DFT results

WC predicts that monoclinic InPS<sub>2</sub>Se<sub>2</sub> in C2 has a volume of 25 Å³ per atom.